| formula | case | theory | remark | ¹⁷O isotropic hyperfine coupling constant [MHz] | ¹⁷O hyperfine coupling Axx (smallest-magnitude principal value) [MHz] | principal ¹⁷O hyperfine coupling constant of intermediate magnitude [MHz] | largest-magnitude ¹⁷O A-tensor principal component [MHz] |
|---|---|---|---|---|---|---|---|
| amorphous InGaZnO4 with a low mass density of 5.24 g cm⁻³ | O atom (neighbours Zn at 1.98 Å (which has 4 O), Ga at 2.13 Å (4 O), In at 2.17 Å (5 O), In at 2.25 Å (5 O); 2.69 Å from the defect) at an O vacancy (charge +1; the missing O was bonded to 2 Ga and 1 Zn; nearest metals Ga at 1.8 Å, Zn at 2.1 Å, Ga at 2.5 Å, In at 3.4 Å and In at 3.7 Å) | r2SCAN | not checked against measurements; a learned potential made the glass; this form is never the stable one in HSE06 | -71.0 | -60.5 | -60.8 | -91.9 |